Computed values

Calculations on NaCl-type AgF ((001) biaxial strain, ε∥ = +2.25%, ε⊥ = 0) with DFT (PBE) yield a mean distance to the nearest neighbour of 2.510 Å, a shortest distance from Ag to its first shell of neighbours of 2.510 Å and a longest distance from Ag to its first shell of neighbours of 2.566 Å.